Calculated properties

- Th solute atom at the [001] symmetric tilt Σ5 (310) grain boundary in face-centred cubic Ir, solute on the roomiest Ir site, 0.94 nm² of boundary per solute atom: r2SCAN (remark: this method missed its lab check) solute binding energy relative to a substitutional site in bulk Ir, negative if bound -3.96 eV